Relaxed structures from a DFT study of interstitial O near the interface of monoclinic HfO2(001) on amorphous SiO2

They can include metastable forms and reference structures, such as a clean host or a free molecule. Learned potentials proposed many of the starting structures, and made any amorphous part.

A periodic cell (Hf50O179Si39), relaxed in r2SCAN:
268
Lattice="11.4649 0 0 0.1224 11.5557 0 0 0 26.6217" pbc="T T T"
O 0.528 4.077 0.046
O 10.489 1.831 0.098
O 2.874 8.64 0.084
O 7.929 8.842 0.112
O 3.443 11.316 0.087
O 1.167 6.728 0.197
O 6.133 4.162 0.297
O 2.769 2.291 0.506
O 9.638 5.29 0.532
O 0.581 9.305 0.504
O 7.445 0.248 0.619
O 5.452 7.008 0.746
Hf 5.669 11.403 0.687
Hf 3.541 6.777 0.941
Hf 9.987 9.013 0.972
Hf 0.773 2.227 1.219
Hf 7.744 4.489 1.232
Hf 9.115 0.784 1.398
Hf 4.713 3.19 1.386
Hf 2.397 10.092 1.546
Hf 0.125 5.579 1.579
O 3.597 4.897 1.747
Hf 6.813 7.987 1.675
O 1.183 0.309 1.774
O 8.297 2.684 1.798
O 5.839 9.723 1.884
O 10.624 7.351 1.998
O 5.461 1.441 2.361
O 10.122 10.685 2.397
O 0.903 3.766 2.54
O 7.737 6.16 2.457
O 3.278 8.347 2.562
O 10.805 1.741 2.739
O 8.604 8.664 2.716
O 6.284 4.016 2.817
O 1.662 6.268 2.823
O 3.845 10.961 2.777
O 3.531 2.848 3.23
O 10.32 5.111 3.23
O 8.132 0.555 3.278
O 1.236 9.729 3.269
O 5.876 7.574 3.493
Hf 7.131 2.288 3.681
Hf 2.606 4.614 3.697
Hf 9.483 6.965 3.705
Hf 4.822 9.344 3.747
Hf 0.325 11.552 3.655
Hf 3.96 1.047 4.029
Hf 1.76 7.927 4.129
Hf 8.655 10.297 4.093
Hf 10.851 3.348 4.152
Hf 6.307 5.682 4.169
O 1.926 0.773 4.414
O 6.641 10.028 4.448
O 8.844 3.033 4.496
O 4.31 5.381 4.473
O 11.214 7.55 4.564
O 5.853 1.308 5.029
O 1.301 3.627 5.1
O 8.209 5.922 5.11
O 10.54 10.542 5.053
O 3.634 8.241 5.159
O 11.141 1.463 5.342
O 6.588 3.772 5.381
O 2.053 6.069 5.415
O 8.935 8.381 5.362
O 4.358 10.717 5.35
O 3.582 2.03 5.91
O 1.348 8.965 5.922
O 8.266 11.293 5.915
O 10.486 4.374 5.957
O 5.943 6.579 6.051
Hf 1.58 1.717 6.297
Hf 8.468 4.042 6.341
Hf 10.835 8.608 6.342
Hf 6.266 10.954 6.294
Hf 3.916 6.343 6.378
Hf 9.892 0.406 6.707
Hf 5.306 2.739 6.714
Hf 3.09 9.643 6.749
Hf 0.767 5.043 6.785
Hf 7.689 7.34 6.779
O 8.955 2.224 7.121
O 4.355 4.52 7.142
O 6.694 9.112 7.089
O 2.115 11.429 7.06
O 11.308 6.841 7.229
O 6.189 1.037 7.652
O 1.643 3.331 7.713
O 10.87 10.262 7.673
O 8.565 5.642 7.76
O 3.989 7.942 7.768
O 4.761 10.507 7.937
O 0.083 1.266 7.969
O 7.006 3.614 7.99
O 2.433 5.895 8.042
O 9.337 8.19 8.006
O 8.794 0.064 8.481
O 4.266 2.422 8.545
O 1.984 9.278 8.513
O 11.141 4.679 8.614
O 6.663 7.023 8.682
Hf 7.895 1.855 8.902
Hf 5.661 8.795 8.94
Hf 1.059 11.083 8.907
Hf 3.306 4.191 8.983
Hf 10.197 6.485 9.04
Hf 4.669 0.588 9.288
Hf 9.367 9.835 9.349
Hf 0.138 2.874 9.378
Hf 7.084 5.186 9.432
Hf 2.502 7.533 9.452
O 2.666 0.256 9.671
O 7.388 9.536 9.71
O 9.615 2.44 9.85
O 5.084 4.879 9.865
O 0.52 7.049 9.922
O 6.553 0.832 10.243
O 2.002 3.145 10.309
O 11.236 10.049 10.28
O 8.949 5.33 10.384
O 4.437 7.713 10.383
O 7.306 3.275 10.53
O 5.13 10.22 10.51
O 0.391 0.93 10.589
O 2.825 5.58 10.646
O 9.643 7.834 10.655
O 8.944 11.079 11.044
O 4.291 1.599 11.086
O 2.118 8.786 11.092
O 11.241 3.852 11.265
Hf 2.275 1.199 11.549
O 6.713 6.106 11.537
Hf 9.198 3.616 11.579
Hf 4.705 5.906 11.643
Hf 11.537 8.161 11.64
Hf 7.057 10.482 11.578
Hf 6.111 2.181 11.793
Hf 3.848 9.448 11.892
Hf 10.733 11.464 11.926
Hf 1.547 4.572 12.045
O 7.52 8.77 12.331
O 2.992 11.113 12.327
Hf 8.405 7.037 12.379
O 5.007 3.851 12.5
O 1.453 6.853 12.582
O 10.16 9.588 12.671
O 9.651 1.609 12.806
O 7.207 0.652 12.878
O 2.545 2.883 12.851
O 0.138 9.798 12.897
O 7.611 3.047 13.032
O 4.01 7.696 12.993
O 9.329 4.894 13.113
O 10.491 6.997 13.119
O 5.44 10.506 13.091
O 0.739 0.729 13.199
O 3.282 5.386 13.297
O 4.798 1.596 13.617
Si 8.254 1.688 13.642
Si 3.997 3.093 13.556
Si 2.711 6.886 13.598
O 0.472 4.731 13.673
Si 10.58 5.536 13.936
Si 5.063 0.049 14.257
O 8.126 6.987 14.367
O 1.802 9.967 14.411
Si 0.933 11.387 14.538
O 10.854 11.071 15.021
O 3.862 3.49 15.074
O 2.334 7.455 15.074
O 3.976 11.117 15.166
O 8.233 1.69 15.267
O 6.211 0.228 15.371
O 10.406 5.386 15.544
Si 1.693 8.858 15.595
O 9.006 9.179 15.574
O 1.566 0.497 15.831
Si 8.282 7.721 15.778
O 0.122 8.709 15.935
Si 10.407 9.838 15.999
Si 6.92 1.39 16.225
O 6.011 2.737 16.4
O 6.819 7.888 16.42
Si 2.947 11.164 16.393
Si 4.622 3.588 16.483
O 4.804 5.172 16.737
O 2.498 9.632 16.792
O 9.097 6.961 16.987
Si 10.296 5.883 17.077
O 0.218 6.581 17.54
O 10.309 10.42 17.488
O 3.58 3.003 17.56
O 4.614 7.719 17.641
O 3.477 0.349 17.661
O 7.227 0.807 17.7
Si 6.119 8.338 17.787
Si 4.248 6.155 17.906
O 6.338 9.927 17.874
O 2.671 6 18.123
O 10.046 4.737 18.243
Si 3.128 1.735 18.435
O 1.548 1.751 18.743
Si 7.058 11.108 18.714
Si 1.253 6.4 18.762
Si 10.107 10.634 19.064
O 5.039 5.655 19.224
O 6.684 7.716 19.191
O 8.504 10.712 19.353
O 10.77 0.42 19.485
O 1.389 7.765 19.598
Si 10.747 4.43 19.709
O 0.689 5.236 19.733
O 4.022 1.796 19.764
Si 0.421 1.512 19.886
O 10.79 9.412 19.887
O 5.975 11.413 19.873
O 11.058 2.883 20.015
Si 6.176 6.441 20.05
O 7.422 5.473 20.336
Si 0.769 8.954 20.475
O 1.849 10.174 20.456
Si 4.862 0.808 20.719
O 9.833 4.905 20.962
O 1.216 1.041 21.243
O 5.471 6.819 21.472
O 3.714 0.009 21.579
O 5.904 1.7 21.559
Si 8.359 5.039 21.579
Si 2.227 11.268 21.608
O 5.245 4.186 21.972
O 0.579 8.5 22.026
O 7.782 3.618 22.175
Si 6.283 3.013 22.396
Si 5.038 5.69 22.551
O 8.307 6.213 22.72
O 1.734 10.618 23.035
O 3.542 5.813 23.086
Si 0.759 9.337 23.399
O 5.997 5.817 23.85
O 6.077 2.509 23.932
O 10.781 9.808 23.939
Si 7.38 6.602 24.01
O 10.12 0.692 24.323
O 7.087 8.162 24.269
O 11.241 2.974 24.408
O 1.69 4.699 24.35
Si 3.207 5.177 24.549
O 8.278 10.397 24.491
O 3.537 1.425 24.584
O 1.335 8.396 24.583
O 10.683 5.484 24.754
Si 9.806 10.754 24.794
Si 4.807 2.436 24.907
O 4.117 3.886 24.935
Si 0.321 4.354 25.059
Si 11.089 1.601 25.198
O 8.12 6.019 25.336
Si 7.262 9.415 25.298
O 1.123 1.052 25.658
O 3.446 6.231 25.693
O 5.932 10.206 25.714
Si 9.672 6.205 25.782
Si 2.756 1.085 25.969
O 10.127 7.717 25.999
Si 1.375 8.211 26.184
O 5.208 1.828 26.377
O 9.971 10.757 26.414

A periodic cell (Hf50O179Si39), relaxed in r2SCAN:
268
Lattice="11.4649 0 0 0.1224 11.5557 0 0 0 26.6217" pbc="T T T"
O 0.529 4.08 0.047
O 10.487 1.835 0.095
O 2.876 8.644 0.092
O 7.932 8.842 0.114
O 3.444 11.318 0.088
O 1.168 6.731 0.198
O 6.139 4.165 0.296
O 2.774 2.292 0.512
O 9.643 5.294 0.533
O 0.583 9.308 0.516
O 7.447 0.247 0.625
Hf 5.671 11.405 0.691
O 5.452 7.01 0.758
Hf 3.54 6.78 0.95
Hf 9.989 9.017 0.975
Hf 0.774 2.232 1.216
Hf 7.75 4.492 1.233
Hf 9.12 0.787 1.398
Hf 4.72 3.194 1.387
Hf 0.13 5.583 1.58
Hf 2.402 10.099 1.552
O 3.599 4.896 1.745
Hf 6.818 7.988 1.678
O 1.181 0.31 1.77
O 8.299 2.686 1.796
O 5.847 9.726 1.887
O 10.625 7.354 1.997
O 5.469 1.446 2.363
O 10.128 10.689 2.399
O 0.911 3.771 2.54
O 7.745 6.164 2.458
O 3.286 8.354 2.567
O 10.806 1.749 2.731
O 8.61 8.67 2.723
O 6.291 4.023 2.816
O 1.673 6.277 2.816
O 3.856 10.97 2.775
O 3.551 2.86 3.24
O 10.331 5.12 3.234
O 8.143 0.56 3.287
O 1.252 9.742 3.286
O 5.888 7.583 3.499
Hf 0.206 0.006 3.653
Hf 7.138 2.294 3.681
Hf 2.614 4.621 3.695
Hf 9.49 6.971 3.71
Hf 4.83 9.35 3.747
Hf 3.971 1.054 4.031
Hf 10.854 3.352 4.149
Hf 1.767 7.931 4.133
Hf 8.665 10.3 4.098
Hf 6.318 5.688 4.17
O 1.932 0.805 4.392
O 8.848 3.046 4.491
O 4.319 5.397 4.465
O 6.65 10.033 4.452
O 11.22 7.569 4.558
O 5.867 1.315 5.034
O 10.548 10.545 5.05
O 1.307 3.633 5.1
O 8.22 5.927 5.114
O 3.646 8.248 5.16
O 11.139 1.464 5.325
O 4.367 10.723 5.349
O 6.597 3.783 5.379
O 2.058 6.074 5.405
O 8.94 8.385 5.374
O 3.594 2.027 5.922
O 1.363 8.938 5.95
O 8.277 11.282 5.936
O 10.492 4.369 5.957
O 5.955 6.585 6.055
Hf 1.584 1.734 6.279
Hf 8.475 4.052 6.343
Hf 10.841 8.617 6.347
Hf 6.277 10.95 6.295
Hf 3.924 6.355 6.368
Hf 9.902 0.41 6.71
Hf 5.322 2.751 6.711
Hf 3.103 9.651 6.75
Hf 0.769 5.056 6.781
Hf 7.694 7.346 6.792
O 2.094 11.421 6.999
O 8.947 2.219 7.109
O 4.363 4.53 7.127
O 6.701 9.115 7.102
O 11.297 6.846 7.218
O 6.213 1.039 7.654
O 1.655 3.343 7.716
O 10.888 10.271 7.656
O 8.565 5.648 7.767
O 4.003 7.94 7.769
O 0.086 1.298 7.926
O 4.779 10.516 7.935
O 7.016 3.624 7.991
O 2.437 5.893 8.023
O 9.342 8.2 8.04
O 8.84 0.079 8.54
O 4.327 2.459 8.554
O 11.139 4.702 8.602
O 2.05 9.331 8.557
O 6.672 7.038 8.697
Hf 7.908 1.868 8.9
Hf 1.077 11.126 8.865
Hf 3.329 4.207 8.967
Hf 5.656 8.802 8.957
Hf 10.211 6.505 9.062
Hf 4.725 0.601 9.263
Hf 0.143 2.897 9.355
Hf 7.099 5.199 9.439
Hf 2.489 7.517 9.438
Hf 9.385 9.828 9.387
O 2.703 0.397 9.545
O 7.37 9.559 9.737
O 9.625 2.479 9.826
O 5.089 4.906 9.855
O 0.506 7.059 9.895
O 11.289 10.111 10.217
O 6.604 0.82 10.26
O 2.029 3.157 10.312
O 8.957 5.375 10.411
O 4.452 7.737 10.408
O 0.413 1.023 10.518
O 7.324 3.282 10.536
O 5.066 10.249 10.535
O 2.821 5.588 10.64
O 9.677 7.905 10.73
O 4.323 1.594 11.067
O 2.118 8.575 11.121
O 8.997 10.915 11.182
O 11.261 3.877 11.252
Hf 2.302 1.305 11.412
O 6.709 6.093 11.532
Hf 9.219 3.602 11.589
Hf 4.703 5.928 11.627
Hf 7.064 10.443 11.628
Hf 0.104 8.175 11.719
Hf 6.142 2.176 11.803
O 2.164 10.778 11.796
Hf 3.774 9.494 11.901
Hf 10.816 11.472 11.873
Hf 1.546 4.593 12.075
Hf 8.404 6.999 12.383
O 7.524 8.733 12.374
O 5.007 3.821 12.487
O 1.426 6.8 12.652
O 11.021 9.752 12.739
O 3.163 11.392 12.695
O 9.637 1.642 12.754
O 2.551 2.886 12.846
O 7.221 0.642 12.892
O 7.605 3.048 13.049
O 3.975 7.765 12.999
O 9.335 4.887 13.11
O 5.465 10.476 13.116
O 0.638 0.722 13.225
O 10.469 7.008 13.168
O 3.33 5.416 13.291
O 4.808 1.561 13.636
Si 8.27 1.688 13.64
Si 4.012 3.058 13.55
Si 2.724 6.893 13.613
O 0.452 4.7 13.691
Si 10.571 5.528 13.957
Si 5.086 0.014 14.29
O 1.635 9.886 14.309
O 8.074 6.907 14.366
Si 0.856 11.356 14.531
O 3.887 3.496 15.057
O 2.327 7.439 15.089
O 10.816 11.051 15.108
O 4.009 11.014 15.187
O 8.249 1.684 15.268
O 6.222 0.222 15.401
O 8.971 9.121 15.499
O 10.385 5.359 15.558
Si 1.622 8.828 15.556
O 1.584 0.458 15.764
Si 8.24 7.676 15.756
O 11.532 8.642 15.936
Si 10.353 9.77 16.001
Si 6.939 1.393 16.236
O 6.025 2.739 16.406
O 6.785 7.874 16.411
Si 2.936 11.13 16.372
Si 4.629 3.583 16.477
O 2.429 9.616 16.736
O 4.793 5.165 16.752
O 9.061 6.939 16.98
Si 10.261 5.865 17.086
O 3.575 2.974 17.527
O 10.194 10.275 17.512
O 0.184 6.557 17.555
O 3.438 0.321 17.65
O 7.24 0.805 17.713
O 4.595 7.719 17.655
Si 6.106 8.331 17.786
Si 4.229 6.152 17.915
O 6.347 9.919 17.874
O 2.651 5.992 18.124
O 10.007 4.718 18.247
Si 3.103 1.72 18.41
O 1.522 1.76 18.709
Si 7.048 11.105 18.724
Si 1.227 6.368 18.767
Si 10.069 10.588 19.076
O 5.017 5.656 19.237
O 6.678 7.705 19.185
O 10.772 0.378 19.402
O 8.477 10.717 19.404
O 1.347 7.725 19.619
O 3.987 1.785 19.744
Si 10.721 4.396 19.702
O 0.675 5.181 19.719
Si 0.393 1.484 19.842
O 10.76 9.395 19.934
O 5.943 11.412 19.86
O 11.007 2.84 19.992
Si 6.167 6.438 20.051
O 7.411 5.466 20.334
Si 0.746 8.923 20.493
O 1.835 10.135 20.454
Si 4.831 0.807 20.706
O 9.823 4.882 20.963
O 1.182 1.01 21.2
O 5.867 1.705 21.547
O 5.473 6.823 21.477
O 3.685 0.004 21.566
Si 8.348 5.026 21.576
Si 2.202 11.25 21.589
O 5.234 4.192 21.977
O 0.573 8.476 22.047
O 7.766 3.605 22.166
Si 6.265 3.009 22.389
Si 5.036 5.697 22.557
O 8.303 6.2 22.718
O 1.712 10.619 23.025
O 3.542 5.824 23.095
Si 0.75 9.333 23.406
O 6.071 2.5 23.924
O 5.996 5.821 23.856
O 10.771 9.801 23.944
Si 7.383 6.601 24.01
O 10.125 0.692 24.322
O 7.097 8.163 24.268
O 11.24 2.978 24.407
O 1.695 4.697 24.354
O 8.274 10.405 24.497
O 3.535 1.429 24.587
Si 3.21 5.181 24.555
O 1.337 8.407 24.594
O 10.689 5.489 24.755
Si 9.804 10.756 24.797
Si 4.807 2.437 24.908
O 4.122 3.889 24.937
Si 0.323 4.356 25.059
Si 11.089 1.604 25.197
O 8.125 6.02 25.336
Si 7.263 9.415 25.3
O 1.124 1.06 25.662
O 3.448 6.232 25.702
O 5.932 10.203 25.719
Si 9.677 6.21 25.783
Si 2.757 1.089 25.974
O 10.131 7.721 26.001
Si 1.377 8.217 26.192
O 5.212 1.83 26.377
O 9.972 10.761 26.416

A periodic cell (Hf50O179Si39), relaxed in r2SCAN:
268
Lattice="11.4649 0 0 0.1224 11.5557 0 0 0 26.6217" pbc="T T T"
O 0.526 4.08 0.05
O 10.488 1.833 0.095
O 2.879 8.644 0.095
O 7.933 8.841 0.112
O 3.445 11.317 0.089
O 1.173 6.731 0.203
O 6.14 4.165 0.294
O 2.776 2.293 0.516
O 9.645 5.298 0.535
O 0.587 9.31 0.519
O 7.45 0.243 0.633
Hf 5.673 11.406 0.693
O 5.456 7.004 0.768
Hf 3.542 6.78 0.954
Hf 9.991 9.021 0.976
Hf 0.775 2.236 1.217
Hf 7.749 4.498 1.231
Hf 9.122 0.792 1.401
Hf 4.723 3.197 1.39
Hf 0.134 5.587 1.584
Hf 2.405 10.102 1.555
O 3.597 4.896 1.744
Hf 6.822 7.992 1.68
O 1.185 0.314 1.771
O 8.299 2.691 1.792
O 5.844 9.725 1.883
O 10.631 7.359 1.997
O 5.475 1.45 2.365
O 10.133 10.695 2.4
O 0.919 3.775 2.541
O 7.751 6.169 2.46
O 3.291 8.359 2.571
O 10.81 1.756 2.73
O 8.615 8.677 2.721
O 6.293 4.031 2.813
O 1.679 6.284 2.82
O 3.861 10.978 2.772
O 10.342 5.13 3.24
O 8.155 0.572 3.293
O 3.563 2.868 3.253
O 1.261 9.75 3.294
O 5.901 7.594 3.506
Hf 0.213 0.014 3.654
Hf 7.144 2.304 3.68
Hf 2.62 4.627 3.701
Hf 9.499 6.981 3.71
Hf 4.834 9.357 3.748
Hf 3.975 1.057 4.035
Hf 1.775 7.936 4.139
Hf 8.673 10.308 4.1
Hf 10.866 3.358 4.151
Hf 6.323 5.695 4.169
O 1.938 0.812 4.397
O 6.654 10.053 4.441
O 8.855 3.067 4.481
O 4.323 5.416 4.461
O 11.228 7.58 4.559
O 5.873 1.323 5.033
O 1.317 3.642 5.101
O 8.228 5.938 5.113
O 10.559 10.554 5.052
O 3.655 8.258 5.166
O 11.145 1.476 5.32
O 4.367 10.731 5.345
O 6.6 3.793 5.373
O 2.066 6.087 5.412
O 8.948 8.396 5.371
O 3.601 2.016 5.943
O 8.287 11.283 5.939
O 10.504 4.377 5.963
O 1.373 8.936 5.964
O 5.965 6.587 6.06
Hf 1.587 1.732 6.29
Hf 8.484 4.064 6.336
Hf 6.282 10.971 6.283
Hf 3.932 6.373 6.372
Hf 10.849 8.636 6.35
Hf 9.918 0.424 6.711
Hf 5.325 2.768 6.711
Hf 0.774 5.078 6.783
Hf 7.712 7.35 6.784
Hf 3.105 9.669 6.757
O 2.077 11.412 7.005
O 8.94 2.226 7.086
O 4.347 4.537 7.114
O 6.711 9.125 7.08
O 11.31 6.869 7.223
O 6.213 1.052 7.649
O 1.659 3.361 7.712
O 10.9 10.286 7.663
O 8.587 5.66 7.764
O 4.013 7.953 7.781
O 0.092 1.309 7.916
O 4.784 10.535 7.916
O 7.021 3.647 7.976
O 2.447 5.922 8.04
O 9.353 8.212 8.038
O 8.852 0.111 8.539
O 4.375 2.496 8.582
O 11.163 4.753 8.609
O 2.081 9.349 8.601
O 6.693 7.048 8.69
Hf 7.899 1.89 8.885
Hf 5.689 8.817 8.918
Hf 1.094 11.129 8.923
Hf 3.326 4.218 8.967
Hf 10.224 6.529 9.07
Hf 4.719 0.61 9.257
Hf 0.132 2.914 9.329
Hf 7.108 5.207 9.428
Hf 9.4 9.859 9.363
O 2.696 0.514 9.474
Hf 2.507 7.531 9.461
O 7.407 9.57 9.705
O 9.592 2.564 9.773
O 5.095 4.918 9.839
O 0.531 7.119 9.911
O 11.256 10.101 10.212
O 6.608 0.835 10.253
O 2.019 3.181 10.303
O 8.953 5.396 10.408
O 4.505 7.725 10.411
O 0.313 1.14 10.491
O 7.297 3.296 10.536
O 5.134 10.227 10.477
O 2.838 5.595 10.658
O 9.687 7.905 10.757
O 4.307 1.535 11.096
O 11.233 3.899 11.238
O 2.22 8.603 11.207
O 9.015 10.924 11.182
Hf 2.251 1.292 11.381
O 1.654 10.903 11.418
O 6.716 6.074 11.538
Hf 9.199 3.609 11.578
Hf 7.087 10.465 11.576
Hf 4.725 5.842 11.654
Hf 6.118 2.166 11.795
Hf 0.117 8.193 11.75
Hf 3.987 9.256 11.863
Hf 10.866 11.463 11.899
Hf 1.514 4.583 12.054
O 2.886 10.977 12.189
O 7.412 8.724 12.339
Hf 8.398 7.018 12.363
O 4.985 3.833 12.471
O 1.448 6.786 12.647
O 9.623 1.625 12.75
O 2.511 2.864 12.825
O 10.962 9.73 12.769
O 7.181 0.62 12.888
O 7.589 3.027 13.043
O 4.072 7.571 13.033
O 9.301 4.907 13.094
O 5.309 10.533 13.052
O 10.477 7.008 13.17
O 0.656 0.745 13.296
O 3.266 5.302 13.335
Si 3.952 3.107 13.54
O 4.776 1.612 13.598
Si 8.249 1.66 13.625
Si 2.727 6.811 13.634
O 0.423 4.69 13.678
Si 10.548 5.523 13.946
Si 4.99 0.073 14.241
O 8.072 6.928 14.349
O 1.581 9.915 14.331
Si 0.796 11.369 14.592
O 3.837 3.452 15.074
O 2.327 7.45 15.069
O 10.741 11.046 15.108
O 3.831 11.177 15.07
O 8.191 1.626 15.251
O 6.115 0.195 15.38
O 10.362 5.341 15.548
O 8.954 9.105 15.537
Si 1.619 8.836 15.551
Si 8.225 7.657 15.761
O 1.451 0.432 15.893
O 11.537 8.656 15.972
Si 10.334 9.764 16.024
Si 6.879 1.346 16.214
O 5.987 2.706 16.4
O 6.763 7.843 16.405
Si 2.888 11.154 16.372
Si 4.597 3.558 16.481
O 4.77 5.144 16.74
O 2.486 9.603 16.706
O 9.037 6.905 16.981
Si 10.245 5.838 17.08
O 0.168 6.534 17.544
O 10.193 10.277 17.533
O 3.454 0.323 17.629
O 3.55 2.975 17.552
O 7.197 0.758 17.685
O 4.579 7.69 17.657
Si 6.09 8.297 17.785
Si 4.212 6.125 17.914
O 6.325 9.884 17.878
O 2.633 5.976 18.123
O 9.999 4.692 18.244
Si 3.096 1.703 18.419
O 1.517 1.714 18.722
Si 7.024 11.076 18.721
Si 1.209 6.36 18.761
Si 10.051 10.58 19.096
O 5.005 5.621 19.23
O 6.669 7.668 19.178
O 10.747 0.37 19.438
O 8.455 10.704 19.405
O 1.325 7.724 19.602
Si 10.713 4.383 19.702
O 0.66 5.18 19.722
O 3.982 1.765 19.752
Si 0.385 1.466 19.86
O 5.926 11.389 19.862
O 11.014 2.832 19.998
Si 6.155 6.404 20.046
O 10.74 9.386 19.954
O 7.399 5.434 20.333
Si 0.732 8.913 20.497
O 1.82 10.127 20.457
Si 4.825 0.787 20.714
O 9.814 4.867 20.962
O 1.176 0.999 21.218
O 5.865 1.687 21.55
O 5.462 6.8 21.468
Si 8.34 5.009 21.577
Si 2.195 11.236 21.596
O 3.801 11.542 21.573
O 5.23 4.175 21.986
O 0.573 8.458 22.049
O 7.764 3.588 22.171
Si 6.263 2.991 22.393
Si 5.033 5.683 22.56
O 8.296 6.19 22.712
O 1.711 10.601 23.031
O 3.54 5.815 23.099
Si 0.746 9.318 23.409
O 6.071 2.485 23.928
O 5.995 5.819 23.855
O 10.768 9.791 23.941
Si 7.382 6.598 24.008
O 10.133 0.686 24.319
O 7.098 8.161 24.266
O 11.236 2.978 24.409
O 1.698 4.69 24.363
O 8.275 10.404 24.495
O 3.534 1.428 24.59
Si 3.212 5.177 24.562
O 1.335 8.396 24.598
O 10.692 5.492 24.756
Si 9.806 10.752 24.795
Si 4.807 2.433 24.913
O 4.128 3.887 24.94
Si 0.322 4.355 25.062
Si 11.09 1.602 25.198
O 8.129 6.02 25.334
Si 7.264 9.414 25.299
O 1.125 1.062 25.664
O 3.452 6.231 25.706
O 5.935 10.204 25.719
Si 9.679 6.212 25.784
Si 2.758 1.089 25.978
O 10.133 7.723 26.002
Si 1.38 8.216 26.198
O 5.213 1.828 26.381
O 9.975 10.76 26.414
